Simulation summary

We ran r2SCAN+rVV10 on LaCuSnSe3 (Cmcm) and found that its minimum Cu–Se interatomic distance is 2.45 Å, its minimum La–Se interatomic distance is 2.98 Å and its minimum Sn–Se interatomic distance is 3.03 Å. When K2AmCl8 (C2/m) is calculated with r2SCAN+rVV10, the electron effective mass for density of states calculations is 14 m_e, the conduction-band effective DOS at 300 K is 1.3e+21 per cm³, the separation between the lowest conduction band and the next one of the same spin is 0.00 eV, the spin splitting between the conduction band edges is 2.18 eV, the m_h is 4.6 m_e and the m_dh* is 6.5 m_e. We ran r2SCAN+rVV10 on the Mössbauer hyperfine parameters of 119Sn in Mg2Sn2As3P (C2) and found that its isomeric shift of Sn referred to CaSnO3 or SnO2 is 1.69 mm/s, its Sn quadrupole splitting is 0.05 mm/s, its principal component of the electric field gradient at the tin site is -0.55 ×10²¹ V/m² and its EFG asymmetry parameter η at the Sn site is 0.85. When Cs2Rb5O2Br3 (I4/mmm) is calculated with r2SCAN+rVV10, the mean Bader effective charge Q_B of Cs is 0.79 e, the mean Bader effective charge Q_B of Rb is 0.79 e, the mean Bader effective charge Q_B of O is -1.50 e and the mean Bader effective charge Q_B of Br is -0.84 e. When Sr2Ni2Zn (C2/c) is calculated with r²SCAN, the minimum Ni–Zn interatomic distance is 2.43 Å and the minimum Sr–Ni interatomic distance is 3.07 Å. When BaPdScSe3 (P2_1/m) is calculated with r2SCAN+rVV10, the interband contribution to ε_2 at 3 eV is 6.9 and the interband contribution to ε_2 at 5 eV is 6.3. When Ca2CuO2F2 (I4/mmm) is calculated with r²SCAN, the pressure derivative of the band gap is -0.3 meV/GPa, the calculated bandgap volume deformation potential α_V is 0.03 eV, the calculated change in the smallest direct energy gap per unit volumetric strain is -0.31 eV, the slope of ln(magnetic moment) vs. ln(volume) is 0.20 and the bulk modulus (K) is 112 GPa. When BaAg2BSe4 (I-42m) is calculated with r²SCAN, the lightness (L*) is 45, the CIELAB a* is -2, the b* value is -14 and the CIELAB chroma C* is 14. We ran r2SCAN+rVV10 on AuBi (Fm-3m) and found that its occupation n_5d per Au atom is 9.6, its Au 5d-band center vs. E_F (occupied states) is -4.71 eV, its occupation n_6s per Bi atom is 1.9, its Bi 6s-band center vs. E_F (occupied states) is -11.06 eV, its occupation n_6p per Bi atom is 3.3 and its Bi 6p-band center vs. E_F (occupied states) is -3.32 eV. We ran r2SCAN+rVV10 on C8HN4O2Rb (P2_1/c) and found that its formation enthalpy is -0.20 eV atom⁻¹. We ran r2SCAN+rVV10 on Ag2PbCuBr6 (P1) and found that its magnitude of the Cu spin magnetic moment with spin-orbit coupling is 0.42 μB and its net spin magnetisation including spin-orbit coupling is 0.96 μB per formula unit. We ran r2SCAN+U on brannerite PuTi2O6 and found that its local magnetic moment on Pu is 3.60 μB. We ran r2SCAN+rVV10 on C11H7BF9N3 (P2_1) and found that its occupation n_2p per C atom is 2.5, its C 2p-band center vs. VBM (occupied states) is -5.36 eV, its occupation n_1s per H atom is 0.7, its H 1s-band center vs. VBM (occupied states) is -5.31 eV, its occupation n_2p per B atom is 0.8 and its B 2p-band center vs. VBM (occupied states) is -5.94 eV. When LiPuOTe (P4/nmm) is calculated with r²SCAN, the magnetic moment is 1.25 Bohr magnetons per atom. We ran r2SCAN+rVV10 on HgMnGa4Se8 (C2) and found that its mean Hg Bader volume is 25.6 Å³, its mean Mn Bader volume is 15.4 Å³, its mean Ga Bader volume is 14.6 Å³ and its mean Se Bader volume is 31.5 Å³. We ran r2SCAN shifted to the HSE06 gap on BaSeF6 (R-3m) and found that its refractive index n (λ → ∞) is 1.69, its optical permittivity ε_opt is 2.85, its index of refraction n for 589 nm light is 1.72, its double refraction at long wavelengths is 0.011, its birefringence Δn at 589 nm is 0.006 and its Abbe number V_d is 32.